Calculations on the reaction MoO2Cl2 → MoO2Cl* + Cl* at a full inhibitor layer of acetic acid (bound by AcOH → C2H3O2* + ½ H2; 7.6 per nm²), less one molecule per cell, on bare Ru(0001) (1.57 nm² cell, gas at 10 Pa) with transition-state theory on rev-vdW-DF2//r2SCAN+rVV10 (remark: not checked against measurements; from a constrained structure, not a true saddle; the adsorbed precursor is ionized, so this holds only at about one per cell; the top may be a constrained point on the way into the layer; with estimated vibrations) yield a lg(k/s⁻¹) for the reaction starting from the adsorbed state, 400 °C of 8.9.
Calculations on HfCl4 adsorbed on a full inhibitor layer of diethyl disulfide (bound by Et2S2 → 2 C2H5S*; 2.7 per nm²) on bare Cu(111) slab (1.48 nm² surface unit cell) with optB88-vdW//r2SCAN+rVV10 (remark: not checked against measurements) yield a non-dissociative adsorption energy (negative if bound) of -0.59 eV.
Calculations on the reaction Ru(PhEt)(Et-chd) → Ru(PhEt)* + Et-chd (Ru(PhEt)(Et-chd) = (1-ethyl-1,4-cyclohexadiene)(ethylbenzene)ruthenium) at a full inhibitor layer of (dimethylamino)trimethylsilane (bound by SiMe3(NMe2) + H* → SiC3H9* + C2H7N; 2.8 per nm²) on amorphous SiO2 with 4.1 OH per nm² (1.45 nm² cell, gas at 10 Pa) with transition-state theory on r2SCAN+rVV10 (remark: not checked against measurements; a higher saddle may lie on the way; crowded by its periodic images; from a constrained structure, not a true saddle; one patch of a glass that a learned potential made; other bonds change too; the constraint may raise the top; the slab has a lower form; the true top may be higher; with estimated vibrations) yield a lg(r_net / s⁻¹) per site, competing pathways excluded, T = 150 °C of -41.7, a lg(r_net / s⁻¹) per site, competing pathways excluded, T = 250 °C of -34.1 and a lg(r_net / s⁻¹) per site, competing pathways excluded, T = 350 °C of -29.0.
Calculations on the reaction O-H* + MoCl5 → O-MoCl4* + HCl on aminated (001) facet of monoclinic HfO2 with bridge sites occupied by NH2 at 3.8 groups/nm² and OH at 3.8 groups/nm² (1.06 nm² surface unit cell) with r2SCAN+rVV10 (remark: the slab has a lower form) yield a Mo-O distance of the bond formed in the reaction, in the product geometry of 1.90 Å.
Calculations on the reaction MoCl5 → MoCl5* (between the inhibitors) at a full inhibitor layer of butanethiol (bound by BuSH → C4H9S* + ½ H2; 6.1 per nm²), less one molecule per cell, on bare W(110) slab (1.48 nm² surface unit cell) with optB88-vdW//r2SCAN+rVV10 (remark: not checked against measurements; the inhibitors move aside, over an unknown barrier; the reference layer relaxed to a lower form) yield a final-state energy with products adsorbed, relative to reactants at infinite separation of -3.80 eV.
Calculations on the reaction O-[C4H12NSi]* + HfCl4 → O-HfCl3* + [C4H12NSi]Cl at a full inhibitor layer of bis(dimethylamino)dimethylsilane (bound by SiMe2(NMe2)2 + H* → SiC4H12N* + C2H7N; 2.0 per nm²), less one molecule per cell, on amorphous MoO3 with 4.1 OH per nm² (a model of molybdenum's native oxide) (1.46 nm² cell, gas at 10 Pa) with transition-state theory on optB88-vdW//r2SCAN+rVV10 (remark: not checked against measurements; a surface atom is drawn up, over an unknown barrier; from a constrained structure, not a true saddle; one patch of a glass that a learned potential made; the reference layer relaxed to a lower form; with estimated vibrations) yield a lg(k/s⁻¹) for the reaction starting from the adsorbed state, 250 °C of -3.9.
With transition-state theory on rev-vdW-DF2//r2SCAN+rVV10, we obtain for the reaction MoF6 → MoF5* + F* on (110) face of molybdenum with a half monolayer of atomic oxygen adsorbed in threefold hollow positions (2×1 periodicity) (1.12 nm² periodic slab, gas held at 10 Pa) (remark: this method missed its lab check on sticking probabilities; from a constrained structure, not a true saddle; includes a rearrangement of the surface; its electronic state is in doubt; the product can fall back, so it assumes a further step that takes 1 s; with estimated vibrations) a lg(r_net / s⁻¹) per site, competing pathways excluded, T = 150 °C of 3.9, a lg(r_net / s⁻¹) per site, competing pathways excluded, T = 250 °C of 3.4, a lg(r_net / s⁻¹) per site, competing pathways excluded, T = 350 °C of 2.3 and a lg(r_net / s⁻¹) per site, competing pathways excluded, T = 450 °C of 0.5.
With r2SCAN+rVV10, we obtain for the reaction Ru(dmbd)(CO)3 → Ru(dmbd)(CO)2* + CO (Ru(dmbd)(CO)3 = tricarbonyl(2,3-dimethylbutadiene)ruthenium) on TiN(111) capped by 1 ML O in the next-layer N positions, with one in three O bearing H (0.93 nm² surface unit cell) a Ru-O distance of the bond formed in the reaction, in the product geometry of 2.33 Å.
With r2SCAN+rVV10, we obtain for the reaction N-H* + HfCl4 → N-HfCl3* + HCl at a full inhibitor layer of (3-aminopropyl)triethoxysilane (bound by APTES → SiC9H22NO3* + H*; 1.7 per nm²), less one molecule per cell, on amorphous Si3N4 with 4.3 NH2 and 4.3 NH per nm² (1.16 nm² cell) (remark: not checked against measurements; an unconfirmed saddle; its edge-sharing tetrahedra may be unusually reactive; one patch of a glass that a learned potential made; the slab has a lower form) a ΔE_TS (vs. separated reactants) of -1.61 eV, an E_TS − E_IS, with the adsorbed state as initial state (IS) of 0.75 eV and a change in transition-state energy due to the inhibitor (inhibited − uninhibited, most favorable site on each) of -0.32 eV.
Calculations on the reaction [C2H5O]* + MoCl5 → Cl* + [C2H5O]MoCl4 at a full inhibitor layer of ethanol (bound by EtOH + OH* → C2H5O* + H2O; 4.5 per nm²), less one molecule per cell, on hydroxylated monoclinic ZrO2 (-111) surface with a bridging OH density of 4.5 nm⁻² (1.33 nm² surface unit cell) with optB88-vdW//r2SCAN+rVV10 (remark: not checked against measurements) yield a reaction energy to the fully separated products, referenced to the separated reactants of -0.69 eV.
Calculations on the reaction O-H* + Ru(tmm)(CO)3 → O-Ru(CO)3(tmm·H)* (Ru(tmm)(CO)3 = tricarbonyl(trimethylenemethane)ruthenium) at a full inhibitor layer of butylphosphonic acid (bound by BuPO3H2 → PC4H10O3* + H*; 2.8 per nm²) on (0001) surface of wurtzite CoO bearing 5.7 bridging OH groups per square nanometre, representing cobalt native oxide (1.40 nm² surface unit cell) with HSE06-D3(BJ)//r2SCAN+rVV10 (remark: not checked against measurements; a higher saddle may lie on the way; a surface atom is drawn up, over an unknown barrier; an unconfirmed saddle; other bonds change too; the true top may be higher) yield a ΔE_TS (vs. separated reactants) of 0.51 eV, an E_TS − E_IS, with the adsorbed state as initial state (IS) of 1.14 eV and a change in transition-state energy due to the inhibitor (inhibited − uninhibited, most favorable site on each) of 0.14 eV.